Ta<sub>9</sub>Ir (#12) / PET-OMat-S (machine-learned potential) / lowest zone-centre optic mode frequency (negative when imaginary) 90.10 cm⁻¹
Nb2AlMo (Fm-3m) / r2SCAN / lowest zone-centre optic mode frequency (negative when imaginary) 121.6 cm⁻¹
V<sub>5</sub>Fe (#65) / HSE06 / lowest zone-centre optic mode frequency (negative when imaginary) 169.0 cm⁻¹
CBr4N2S3 (Pna21), at 3 GPa / r2SCAN+D3(BJ) / lowest zone-centre optic mode frequency (negative when imaginary) 38.63 cm⁻¹
Ta<sub>2</sub>MoCoIr<sub>2</sub>Si<sub>3</sub> (#38) / MACE-MPA-0 (machine-learned potential) / lowest zone-centre optic mode frequency (negative when imaginary) 82.97 cm⁻¹
ZrPt<sub>2</sub>Sn (#131) / SevenNet-0 (machine-learned potential) (remark: doubtful: it relaxed to a cell whose proportions differ from the given one's by over 8%) / lowest zone-centre optic mode frequency (negative when imaginary) -45.77 cm⁻¹
Ba<sub>2</sub>NCl (#166) / r2SCAN / lowest zone-centre optic mode frequency (negative when imaginary) 65.69 cm⁻¹
Lu<sub>2</sub>ZnSi<sub>2</sub> (#71) / PET-OMat-S (machine-learned potential) / lowest zone-centre optic mode frequency (negative when imaginary) 87.21 cm⁻¹
LiMgNiPb (F-43m) / r2SCAN / lowest zone-centre optic mode frequency (negative when imaginary) 122.2 cm⁻¹
C<sub>6</sub>H<sub>2</sub>Br<sub>2</sub>N<sub>2</sub>O (#19), under 3 GPa pressure / r2SCAN+D3(BJ) / lowest zone-centre optic mode frequency (negative when imaginary) 23.92 cm⁻¹
TaNb<sub>2</sub>WS<sub>8</sub> (#187) / GFN1-xTB (tight binding) (remark: doubtful: it relaxed to a cell whose proportions differ from the given one's by over 8%) / lowest zone-centre optic mode frequency (negative when imaginary) -30.30 cm⁻¹
ordered K<sub>0.5</sub>Na<sub>0.5</sub>TaO<sub>3</sub> (#38), +3% biaxial strain parallel to (001) / PBEsol / lowest zone-centre optic mode frequency (negative when imaginary) -201.5 cm⁻¹ / relative permittivity ε<sub>r</sub> (electronic contribution, averaged over directions) 5.532 / directionally averaged long-wavelength refractive index 2.352
Sc<sub>3</sub>Te<sub>4</sub> (#12) / PET-OMat-S (machine-learned potential) / lowest zone-centre optic mode frequency (negative when imaginary) 71.73 cm⁻¹
ordered Ge<sub>0.5</sub>Si<sub>0.5</sub>O<sub>2</sub> (#109), -1.5% biaxial strain parallel to (001) / r2SCAN / lowest zone-centre optic mode frequency (negative when imaginary) 193.9 cm⁻¹ / relative permittivity ε<sub>r</sub> (electronic contribution, averaged over directions) 3.581 / directionally averaged long-wavelength refractive index 1.892 / optical anisotropy Δn (n<sub>e</sub> − n<sub>o</sub>) 0.080
urea phase IV (CH<sub>4</sub>N<sub>2</sub>O), under 2 GPa pressure / rVV10 / lowest zone-centre optic mode frequency (negative when imaginary) 87.41 cm⁻¹
Mg2CdZn2Se5 (I-4m2) / PBEsol / lowest zone-centre optic mode frequency (negative when imaginary) 35.63 cm⁻¹
C<sub>7</sub>H<sub>9</sub>NO<sub>6</sub>S (#2), under 0.5 GPa pressure / r2SCAN+D3(BJ) / lowest zone-centre optic mode frequency (negative when imaginary) 53.00 cm⁻¹
CaF2-type nickel disilicide, +1.5% biaxial strain parallel to (001), zero out-of-plane strain / r2SCAN / lowest zone-centre optic mode frequency (negative when imaginary) 298.0 cm⁻¹
MoIr<sub>3</sub>Pt<sub>4</sub> (#139) / PET-OMat-S (machine-learned potential) / lowest zone-centre optic mode frequency (negative when imaginary) 85.01 cm⁻¹
Ni2AgSn (F-43m) / PET-OMat-S (machine-learned potential) / lowest zone-centre optic mode frequency (negative when imaginary) 126.3 cm⁻¹
ordered Ga<sub>0.6</sub>Al<sub>0.4</sub>P<sub>0.4</sub>Sb<sub>0.6</sub> (#119) / r2SCAN / lowest zone-centre optic mode frequency (negative when imaginary) 54.29 cm⁻¹
MgHg4Zn2Se7 (Imm2) / SevenNet-l3i5+D3(BJ) (machine-learned potential) / lowest zone-centre optic mode frequency (negative when imaginary) 14.97 cm⁻¹
MgMnAu<sub>2</sub> (#225) / SevenNet-l3i5 (machine-learned potential) / lowest zone-centre optic mode frequency (negative when imaginary) 62.86 cm⁻¹
C<sub>7</sub>H<sub>5</sub>I<sub>2</sub>NO<sub>2</sub> (#2) / rVV10 / lowest zone-centre optic mode frequency (negative when imaginary) 34.75 cm⁻¹